DFT results

Compound; Case; Method; Remark; Result
an O dangling bond (backed by one Ge) near the interface of GeO2 on Ge(001); 5.0 Å into the amorphous GeO2 from interface 2, Fermi level at the VBM of Ge, against H2 molecules; HSE06; "one site in one model; not checked against measurements"; "defect formation energy from the H-passivated site, charge state 0 3.13 eV; defect formation energy from the H-passivated site, charge state -1 3.04 eV"
a Si dangling bond (backed by two Si and one O) near the interface of HfSiO4 on Si(001); 0.7 Å into the Si from interface 1, the upper (001) face of Si against HfSiO4, Fermi level at the VBM of Si, against H2 molecules; HSE06; "one site in one model; not checked against measurements"; "defect formation energy from the H-passivated site, charge state +1 0.91 eV; defect formation energy from the H-passivated site, charge state 0 1.28 eV; defect formation energy from the H-passivated site, charge state -1 2.34 eV"
Si dangling bond back-bonded to two Si and one O near the Al2O3/Si(001) interface; 0.6 Å into the Si from interface 2, the lower (001) face of Si against Al2O3, Fermi level at the VBM of Si, against H2 molecules; HISS; "one site in one model; not checked against measurements"; "defect formation energy from the H-passivated site, charge state +1 0.90 eV; defect formation energy from the H-passivated site, charge state 0 1.31 eV; defect formation energy from the H-passivated site, charge state -1 2.09 eV"
near-interface Ga dangling bond with three N back-bonds at Si3N4 on both polar faces of Al0.25Ga0.75N; 0.6 Å into the Al0.25Ga0.75N from interface 1, the metal face, (0001), of Al0.25Ga0.75N against Si3N4, Fermi level at the VBM of Al0.25Ga0.75N, against H2 molecules; HSE06; "one site in one model; not checked against measurements"; "defect formation energy from the H-passivated site, charge state +1 -1.67 eV; defect formation energy from the H-passivated site, charge state 0 1.22 eV"
•O=Hf2 center near the interface of a-HfO2 with single-layer WS2; 1.2 Å into the amorphous HfO2 from interface 1, Fermi level at the VBM of monolayer WS2, against H2 molecules; HSE06+D3(BJ); "one site in one model; not checked against measurements"; "defect formation energy from the H-passivated site, charge state +1 2.94 eV; defect formation energy from the H-passivated site, charge state 0 3.01 eV; defect formation energy from the H-passivated site, charge state -1 2.63 eV"
dangling bond on an N atom bonded to two Al and one Ga, near SiO2/polar-Al0.25Ga0.75N interfaces; 1.0 Å into the Al0.25Ga0.75N from interface 2, the N face, (000-1), of Al0.25Ga0.75N against SiO2, Fermi level at the VBM of Al0.25Ga0.75N, against H2 molecules; HSE06; "one site in one model; not checked against measurements"; "defect formation energy from the H-passivated site, charge state 0 2.56 eV; defect formation energy from the H-passivated site, charge state -1 4.34 eV"
threefold-coordinated Si atom bonded to two Si and one O, close to the interface of Al2O3/SiO2 on Si(001); 0.6 Å into the Si from interface 1, the upper (001) face of Si against SiO2, Fermi level at the VBM of Si, against H2 molecules; HSE06; "one site in one model; not checked against measurements"; "defect formation energy from the H-passivated site, charge state +1 1.15 eV; defect formation energy from the H-passivated site, charge state 0 1.36 eV; defect formation energy from the H-passivated site, charge state -1 2.49 eV"
a Si dangling bond (backed by three O) near the interface of SiO2 on Si(110) (model 2); 3.5 Å into the amorphous SiO2 from interface 1, Fermi level at the VBM of Si, against H2 molecules; HISS; "one site in one model; not converged with the cell's size; not checked against measurements"; defect formation energy from the H-passivated site, charge state +1 1.03 eV
C dangling bond back-bonded to three Si atoms near the interface of SiO2 on the polar faces of 4H-SiC (model 4); 0.9 Å into the 4H-SiC from interface 2, the C face, (000-1), of 4H-SiC against SiO2, Fermi level at the VBM of 4H-SiC, against H2 molecules; HSE06; "one site in one model; not checked against measurements"; "defect formation energy from the H-passivated site, charge state +1 2.54 eV; defect formation energy from the H-passivated site, charge state 0 2.19 eV; defect formation energy from the H-passivated site, charge state -1 3.73 eV"
near-interface Ge dangling bond with three Ge back-bonds at Al2O3/Ge(001); 0.3 Å into the Ge from interface 1, the upper (001) face of Ge against Al2O3, Fermi level at the VBM of Ge, against H2 molecules; HSE06; "one site in one model; includes a wider rearrangement of the stack; not checked against measurements"; defect formation energy from the H-passivated site, charge state +1 -1.01 eV
an N dangling bond (backed by two Si and one Ga) near the interface of Si3N4 on the polar faces of GaN; 1.1 Å into the amorphous Si3N4 from interface 1, the Ga face, (0001), of GaN against Si3N4, Fermi level at the VBM of GaN, against H2 molecules; r2SCAN; "one site in one model; not checked against measurements"; "defect formation energy from the H-passivated site, charge state +1 1.20 eV; defect formation energy from the H-passivated site, charge state 0 1.70 eV; defect formation energy from the H-passivated site, charge state -1 2.84 eV"
AsGaIn≡As• centre near the interface of Al2O3 on As-terminated In0.5Ga0.5As(001); 0.9 Å into the In0.5Ga0.5As from interface 1, the upper As-terminated (001) face of In0.5Ga0.5As against Al2O3, Fermi level at the VBM of In0.5Ga0.5As, against H2 molecules; r2SCAN; "one site in one model; a lower electronic state wasn't relaxed; not checked against measurements"; defect formation energy from the H-passivated site, charge state +1 0.96 eV
Si dangling bond (backed by three N) near the interface of SiO2 on Si3N4 (model 2); 5.4 Å into the amorphous Si3N4 from interface 1, Fermi level at the VBM of amorphous Si3N4, against H2 molecules; r2SCAN; "one site in one model; the defect moves or rebonds away from this site; not checked against measurements"; defect formation energy from the H-passivated site, charge state -1 2.01 eV
O(Hf)3 dangling-bond defect near the a-HfO2/ML-MoS2 interface; 2.0 Å into the amorphous HfO2 from interface 1, Fermi level at the VBM of monolayer MoS2, against H2 molecules; HISS; "one site in one model; not checked against measurements"; defect formation energy from the H-passivated site, charge state -1 2.87 eV
•O=Al2 center near the interface of a-Al2O3 with single-layer MoS2; 1.2 Å into the amorphous Al2O3 from interface 1, Fermi level at the VBM of monolayer MoS2, against H2 molecules; r2SCAN+rVV10; "one site in one model; not checked against measurements"; "defect formation energy from the H-passivated site, charge state 0 2.94 eV; defect formation energy from the H-passivated site, charge state -1 3.08 eV"
N dangling bond (backed by two Si) near the interface of Si3N4 on Si(111); 0.8 Å into the amorphous Si3N4 from interface 1, Fermi level at the VBM of Si, against H2 molecules; HISS; "one site in one model; a nearby site is lower; a lower state of another sort isn't counted; not checked against measurements"; defect formation energy from the H-passivated site, charge state +1 3.01 eV